1. TaYN2 (space group P63/mmc, hexagonal), Y-site Gd (Gd_Y), 1 out of 8: PBEsol+SOC density of states within about 0.4 eV of the Fermi level 0.061 states/eV per atom, net spin moment of the cell 6.966 μB, largest spin moment on one atom 6.665 μB, largest orbital moment on one atom, in size 0.042 μB
2. Cu2Rh7Sr3 (space group C2/m, monoclinic), neutral Rh vacancy defect (Vac_Rh) (7-fold site), simulation box of 36 atoms: HSE12s density of states within about 0.4 eV of the Fermi level 0.561 states/eV per atom
3. Bi6AuPt (space group C2/m, monoclinic), neutral Au vacancy defect (Vac_Au), simulation box of 32 atoms: optB88-vdW density of states within about 0.4 eV of the Fermi level 0.487 states/eV per atom
4. TaHf4C5 (space group R-3m, rhombohedral): DFT (PBEsol) density of states within about 0.4 eV of the Fermi level 0.201 states/eV per atom
5. Al2Ga6N7P (space group P3m1, trigonal), neutral P-on-N antisite defect (P_N) (site 5 of 7), simulation box of 48 atoms: HISS density of states within about 0.4 eV of the Fermi level 0.029 states/eV per atom
6. LaYNi4Ga2 (space group P-6m2), Zn substituting for Ni (next to 3 Ga, 1 La, 3 Ni and 3 Y), 1 in 16: r2SCAN meta-GGA density of states within about 0.4 eV of the Fermi level 0.613 states/eV per atom
7. Sn4Zr5 (space group P63/mcm, hexagonal): r2SCAN meta-GGA density of states within about 0.4 eV of the Fermi level 0.553 states/eV per atom
8. Ti8C3P2N3 (space group P-3m1): HSE12s density of states within about 0.4 eV of the Fermi level 0.244 states/eV per atom
9. NiPt3La2Si4 (space group P-4m2, tetragonal), neutral Pt vacancy defect (Vac_Pt) (4-fold site), simulation box of 30 atoms: BEEF-vdW density of states within about 0.4 eV of the Fermi level 0.538 states/eV per atom
10. Ga4CuPt3Ca2 (space group P-4m2, tetragonal), Cu-site Au (Au_Cu), 1 out of 4: HISS density of states within about 0.4 eV of the Fermi level 0.349 states/eV per atom
11. Pt3TeSSe4 (space group P3m1, trigonal), neutral Te-on-Se antisite defect (Te_Se) (site 4 of 4), simulation box of 36 atoms: rMGGAC density of states within about 0.4 eV of the Fermi level 0.190 states/eV per atom
12. InZn2Mg5 (space group Fmmm, orthorhombic), neutral Mg vacancy defect (Vac_Mg) (4-fold site), simulation box of 32 atoms: MS1 density of states within about 0.4 eV of the Fermi level 0.375 states/eV per atom